Formula & Space group & Case & Method & Remark & Result \\
\hline
GaAs & - & V_As⁰ defect, cell size N_atoms = 32 & DFT (PBE) & doubtful & net spin moment of the cell 0.315 μB; largest spin moment on one atom 0.021 μB \\
ilmenite-type LiAsO3 & - & Sn_As defect, 12.5% Sn substitution & DFT (PBE) & - & net spin moment of the cell 0.999 μB; largest spin moment on one atom 0.080 μB \\
PbSi5C6 & P3m1 & Al substituting for Si (site 3 of 5), 1 in 15 & DFT (r2SCAN) & doubtful & net spin moment of the cell 0.280 μB; largest spin moment on one atom 0.044 μB \\
spinel ZnAl2S4 & - & V_Zn⁰ defect, cell size N_atoms = 28 & optB88-vdW & doubtful: the moment doesn't fit the electron count, so bands are partly filled on this k-mesh & net spin moment of the cell 0.564 μB; largest spin moment on one atom 0.086 μB \\
Mg2ZnO3 & C2/c & Cu substituting for Zn, 1 in 6 & PBE+U+D3 & - & net spin moment of the cell 1 μB; largest spin moment on one atom 0.678 μB \\
ordered Sn0.0625Ge0.9375 & P3m1 & V_Ge⁰ defect (site 6 of 15), cell size N_atoms = 48 & LAK & doubtful: the moment doesn't fit the electron count, so bands are partly filled on this k-mesh & net spin moment of the cell 0.647 μB; largest spin moment on one atom 0.162 μB \\
paraelectric CsH2PO4 & - & Ge_P defect, 1-in-4 replacement & DFT (PBE) & doubtful & net spin moment of the cell 1 μB \\
ordered Ge0.5Si2.5N4 & I-4 & V_Si⁰ defect (site 2 of 2), cell size N_atoms = 28 & DFT (PBE) & - & net spin moment of the cell 4 μB; largest spin moment on one atom 0.408 μB \\